Simulation summary

r²SCAN run on low-density non-crystalline InGaZnO4 (mass density 4.75 g/cm³), O atom (bonded to 1 In and 2 Zn; 3.48 Å from the defect) at interstitial H (charge +1; as a hydroxyl; nearest metals In at 2.6 Å, In at 2.6 Å, In at 3.0 Å, Ga at 3.0 Å and Zn at 3.3 Å) (remark: such values missed their lab check; a learned potential made the glass) finished: ¹⁷O QCC (C_Q) = -3.52 MHz, electric field gradient asymmetry parameter = 0.73